amorphous organosilica (SiCOH) with a quarter of its siloxane linkages replaced by Si-CH2-Si (represented by Si32C16O48H32), reaction Si-C + H2S → Si-SH + H-C of one molecule with one Si-C bond, one site picked for a low-lying TS, d(Si–C) = 1.87 Å, attacked Si bound to 2 O + 2 C, leaving C to 2 H + 2 Si, ∠Si–C–X = 109°, 110°, 111° / r2SCAN+rVV10 (remark: not checked against measurements; the glass is a bond-switching model) / encounter complex energy relative to the infinitely separated molecule and glass: -0.60 eV
regular Si-Si bond with added H and OH near the interface of Si4O5N2 on Si(001), a-Si4O5N2 side of interface 2, d = 0.1 Å / HSE06 hybrid DFT (remark: one site in one model; its depth differs with its charge) / net spin polarization N↑ − N↓ in charge state +1: 1 μ_B / largest Hirshfeld atomic magnetic moment, on Si, in charge state +1: 0.47 μ_B
monoclinic gallium oxide, Cd_Ga center, charge +1, spin 1, on the Ga site with 6 O at a mean 2.00 Å, about Cs symmetry, nucleus: Cd with 6 O at 2.06 to 2.20 Å, part of the defect, 2.17 Å from the atom with the most spin / PBEsol on HSE06 geometries / Voronoi atomic spin population ρ: 0.207 electrons
extra Ni atom in fluorosilicate glass (SiOF) with 7% F, charge q = 0, average of all cells / r2SCAN meta-GGA (remark: not checked against measurements; the glass is a bond-switching model) / overall barrier to travel 10 Å from the most stable position: 1.17 eV
AlN (wurtzite), Ga content 12.5% and Y content 12.5% of cation sites, stress-free, one Al36Ga6Y6N48 SQS, homogeneous ferroelectric reversal along the path through the layered-hexagonal nonpolar reference / HSE06 on r2SCAN+rVV10 geometries / computed band gap E_g (at the transition state): 3.59 eV
atomic F adsorbed on Si-terminated Mo3Si(110) precovered with 17.7 Si per nm², 1.35 nm² cell / optB88-vdW//rev-vdW-DF2 (remark: the same calculation in rev-vdW-DF2 missed its lab check on clean surfaces; the search may have missed a lower arrangement of the layer) / binding energy to the surface (negative if bound): -5.36 eV / change in adsorbate binding energy from the clean surface (positive = weakened, negative = strengthened): -0.28 eV
tetragonal BaTiO3(001) thin film (space group P4mm) with platinum (001) top and bottom electrodes shorted together, 17 cation planes thick, ending in TiO2, fcc Pt strained to fit the film, abrupt single-domain model, with Al in place of all the outermost cations at its top interface, polarized toward the top interface, reached by spontaneous reversal from the opposite polarity / r2SCAN+rVV10 (remark: not checked against measurements) / out-of-plane strain at the film center relative to bulk with the same in-plane lattice parameters: -0.6 % / bulk ⟨Δz⟩ (mean out-of-plane polar cation–anion offset): 0.14 angstrom
polar orthorhombic (Pca21) ZrO2 with C on 1.56% of the anion sites and compensating vacancies on 1.56% of the O sites, stress-free, Zr32CO62 cell / r2SCAN meta-GGA / direction-averaged clamped-strain static permittivity: 28.1 / static dielectric tensor component ε_11 at fixed strain, with 1 along the long axis a: 21.8 / static relative permittivity ε_r along the b axis at constant strain: 30.1 / ε_33^S (static, polar axis c): 32.3
amorphous Si3N4 with 4.3 NH2 and 4.3 NH per nm², reaction NH2* + H2S → SH* + NH3 (surface group's replacement), cell area 1.16 nm² / HSE06-D3(BJ)//r2SCAN+rVV10 (remark: not checked against measurements; a higher saddle may lie on the way; its edge-sharing tetrahedra may be unusually reactive; one patch of a glass that a learned potential made) / reaction barrier with respect to the adsorbed initial state: 0.95 eV / saddle-point energy relative to the reactant asymptote: 0.33 eV
a-HfO2 with 6.7 F/nm², etch step *HfF5 + *O + HF(g) + HF(g) → *HfF5-F + *O-H + HF(g) (HF splitting its H-F bond over HfF5 and O, with a second HF as the proton's relay), at a site where one Hf atom starts bonded to F at 1.89, F at 2.06, F at 2.09, F at 2.15, F at 2.16, O at 1.96 Å, 1.19 nm² cell / r2SCAN+rVV10 (remark: not checked against measurements; an adsorbed atom ends beneath the surface; one patch of a glass that a learned potential made; one site of one small amorphous model; the surface is metastable, as it has a lower form) / overall reaction energy at the most favorable site found, separated reactants to separated products: -0.89 eV
AlAs (aluminum arsenide) (space group #216), under [110] uniaxial compressive stress / r2SCAN meta-GGA (remark: past the first instability in r2SCAN) / true compressive stress at 14% compression: 23.0 GPa / true compressive stress at 16% compression: 27.0 GPa / true compressive stress at 18% compression: 28.9 GPa / true compressive stress at 19% compression: 28.4 GPa / true compressive stress at 20% compression: 27.3 GPa
bilayer ZnBr2 on PtSe2 (CdI2-type, parallel, AbC AbC), stacking sequence read from the bottom up, capital letters denote anions, lattice-matched by strain / r2SCAN+rVV10 (remark: not checked against measurements) / energy of the top of the valence band measured from the vacuum level on the upper side, at 0.10 of the distance from Γ to K: -5.787 eV / projected weight of the highest-energy valence band state on layer 1 from the bottom: 100 % / projected weight of the highest-energy valence band state on layer 2 from the bottom: 0.00 % / CBM energy vs. the upper vacuum level (at 0.44 of Γ→M): -4.177 eV / layer 1 contribution to the CBM (layers counted from the bottom): 98 % / layer 2 contribution to the CBM (layers counted from the bottom): 2 %
beryllium-doped c-BN (F-43m) (Be on 6.25% of B sites, 5.3×10²¹ Be atoms per cm³), neutral dopants in a periodic supercell, undoped r2SCAN lattice parameters, without SOC / r2SCAN meta-GGA (remark: not checked against measurements) / E_VBM − E_F of the pure host at equal hole concentration with a homogeneous compensating background charge: 0.501 eV
N* on clean GaP(110), θ = 0.80 nm⁻² / HSE06-D3//r2SCAN+rVV10 (remark: the same calculation in r2SCAN+rVV10 missed its lab check; a bond of the surface opens) / ΔE_ads (negative means binding): -3.47 eV / adsorption energy using one-half the total energy of free N2 as the zero: 1.44 eV
Ga vacancy near the pseudomorphic In0.5Ga0.5As/InP(001) interface, 5.2 Å from the interface 1 plane, in In0.5Ga0.5As, coordinated to 4 As / HSE06 hybrid DFT (remark: one site in one model; the defect moves or rebonds away from this site; this method missed its lab check) / isotropic part of the 115In hyperfine tensor at the atom with the largest spin, charge state +2: 700.3 MHz
substrate-free Hf0.5Zr0.5O2 film 6 cation layers thick, cut parallel to the (101) plane of the tetragonal P42/nmc crystal, indexed on a 3.6 × 3.6 × 5.2 Å cell, Hf and Zr in alternate planes, 1×2 cell, bare, doped with 2 Y for Hf and 1 O vacancy per 90 Å² cell, dopants in the second cation layer at the face with the lower vacuum level before doping / one-shot HSE06 on r2SCAN+rVV10 orbitals and geometries (remark: not checked against measurements; the k-mesh can miss a band edge) / I_P at the higher-vacuum-level face (pre-doping): 8.03 eV / IP (face with the lower vacuum level prior to doping): 7.68 eV / electron affinity on the side that had the higher vacuum level in the undoped film: 2.34 eV / E_A at the face with the lower vacuum level prior to doping: 1.99 eV / computed band gap E_g (counting any surface states): 5.69 eV
gas-phase dissociation AsMe2(OiPr) → AsMe2 + OiPr / r2SCAN-D4//ωB97X-D3(BJ) (remark: not checked against measurements) / bond dissociation energy (BDE) at 0 K: 2.92 eV
ordered Hf0.5Zr0.5O2 (space group #7), La_Zr-Vac_O pair, on the O sublattice with 1 Hf and 2 Zr neighbours, average bond length 2.11 Å, total magnetization 0 μB for q = +1 and 1 μB for q = 0 / HISS (remark: the host also self-traps holes; such values missed their lab check) / photoluminescence linewidth at 0 K for recombination of a valence-band hole with the defect in charge state 0: 0.52 eV
TiSi2 (titanium disilicide) (space group #63), migration of the Al interstitial, setting with a shortest and b longest / r2SCAN meta-GGA (remark: not checked against measurements) / barrier to migration parallel to the (010) plane: 1.14 eV / activation energy for migration in three dimensions: 2.11 eV / highest saddle-point energy along the Al diffusion path relative to bulk Al: 5.36 eV
diamond cubic silicon (space group #227), Ga_Si-Pt_Si pair, charge 0, spin 1/2, about Cs symmetry, nucleus: Si with 4 Si at 2.35 to 2.36 Å, 5.99 Å from the atom with the most spin, mean of 2 alike / r2SCAN on HSE06 geometries / Voronoi atomic spin population ρ: 0.019 electrons
wurtzite ZnO with 8.33% Cd on the cation sublattice, (0001) film, 0% biaxial strain, one Zn44Cd4O48 SQS / DFT (PBEsol) (remark: not checked against measurements; the gap is narrow, which makes responses unsure) / thickness coupling coefficient kt²: 7.4 %
amorphous In-Ga-Zn oxide (In:Ga:Zn = 1:2:1), In atom (with a share of the trapped electrons; neighbours O at 2.12 and 2.40 Å; nearest metal Zn at 3.06 Å; 2.96 Å from the defect) at interstitial H (charge -1; as a hydroxyl; nearest metals Ga at 2.4 Å, Zn at 2.6 Å, In at 3.0 Å, Ga at 3.1 Å and Ga at 3.5 Å) / LAK ΔSCF on r2SCAN geometries (remark: not checked against measurements; a learned potential made the glass; it may ionize in a larger cell; metals trap two of the electrons, and in HSE06 such forms are almost never as stable as charge +1; without the cell's charged background, about 0.2 eV higher per unit of positive charge) / In 3d chemical shift in binding energy, referenced to the average of all In sites in the defect-free film: -0.66 eV
alpha-alumina (space group #167), Na_Al center, charge +1, spin 3/2, about C3 symmetry, nucleus: Al with 6 O at 1.81 to 2.03 Å, 1.88 Å from the atom with the most spin, mean of 3 alike / DD-PBE0 on HSE06 geometries (remark: the ground state is unsure; the isotropic part lacks core polarization) / isotropic hyperfine parameter a for ²⁷Al: -9.95 MHz / b(²⁷Al) = (A_∥ − A_iso)/2: 0.40 MHz
reaction Si3H8* → SiH3SiH2SiH2* + H* on Si-terminated tetragonal WSi2(112) precovered with 9.6 CO per nm², supercell area of 1.24 nm² / r2SCAN+rVV10//rev-vdW-DF2 (remark: the same calculation in rev-vdW-DF2 missed its lab check on clean surfaces' barriers; the layer has a lower arrangement that the search missed; the surface itself rearranges; counts from the reactant's rearranged layer; the top may be too high, as its layer is in a higher form than the reactant's; the search may have missed a lower arrangement of the layer; may include a further rebuilding of the surface; the layer is metastable; only an estimate, as no saddle converged; the top lies below the separated reactants or products) / TS energy vs. gas-phase reactant: 0.81 eV